DFT results

Calculations on N3Cl (space group Cmc21) (at 1 GPa) with HSE06+D3 yield a calculated smallest valence-to-conduction band gap at the same k-point of 3.787 eV. With MS0, we obtain for C$_8$H$_{28}$F$_{10}$N$_4$O$_2$Ti$_2$ (space group P2$_1$/c) (remark: not the ground state) a maximum local spin moment of 0.000 μB.